- orthorhombic CaFe3O5 (#63): r2SCAN+U ΔEf -2.03 eV atom⁻¹
- triclinic Ag2BaCuO8V2 (#2): r2SCAN ΔEf -1.99 eV atom⁻¹
- LaV0.75Sc0.25O3 (#14), random solid solution: r2SCAN+U ΔEf -3.42 eV atom⁻¹
- monoclinic C8H6Br2Cu2N4 (#14): r2SCAN+rVV10 ΔEf 0.03 eV atom⁻¹
- rhombohedral Fe5NiO8 (#166): r2SCAN ΔEf -1.61 eV atom⁻¹
- orthorhombic Ag2Se3Sn (#44): r2SCAN+rVV10 ΔEf -0.25 eV atom⁻¹
- hexagonal Br2FY (#194): r2SCAN+rVV10 ΔEf -2.94 eV atom⁻¹
- hexagonal NbS2Sn (#194): r2SCAN ΔEf -0.98 eV atom⁻¹
- hexagonal Ni12P7Y2 (#174): r2SCAN ΔEf -0.81 eV atom⁻¹
- monoclinic Bi4In2Sr3 (#15): r2SCAN+rVV10 ΔEf -0.71 eV atom⁻¹
- CuRh2SSe3 (#227), random solid solution: r2SCAN ΔEf -0.50 eV atom⁻¹
- Cu2ZrIn0.75Al0.25 (#225), random solid solution: r2SCAN ΔEf -0.31 eV atom⁻¹
- Ga0.933B0.067P (#186), random solid solution: r2SCAN ΔEf -0.47 eV atom⁻¹
- Ni3Si0.75Ga0.25 (#221), random solid solution: r2SCAN ΔEf -0.40 eV atom⁻¹
- pyrite-type O2Pb: r2SCAN ΔEf -0.93 eV atom⁻¹ [observed: O2Pb (β, tetragonal, P42/mnm): formation enthalpy = -276.6 kJ/mol (298 K)]
- Pt0.857Ir0.143S2 (#164), random solid solution: r2SCAN+rVV10 ΔEf -0.44 eV atom⁻¹
- Sc2Hf3N4 (P-3m1): r2SCAN ΔEf -1.89 eV atom⁻¹
- Zr5Ge2.25Ir0.75 (#193), random solid solution: r2SCAN ΔEf -0.81 eV atom⁻¹
- hexagonal PZr (#194): r2SCAN ΔEf -1.56 eV atom⁻¹
- hexagonal Ba3Ir2NiO9 (#194): r2SCAN ΔEf -1.88 eV atom⁻¹
- orthorhombic As2Fr2GaLi (#72): r2SCAN+rVV10 ΔEf -0.67 eV atom⁻¹
- Al0.254Rh0.746 (Fm-3m), random alloy: r2SCAN ΔEf -0.45 eV atom⁻¹
- W0.738Mo0.262S2 (#194), random solid solution: r2SCAN+rVV10 ΔEf -0.94 eV atom⁻¹
- In1.25Lu0.75O3 (Ia-3), random alloy: r2SCAN ΔEf -2.58 eV atom⁻¹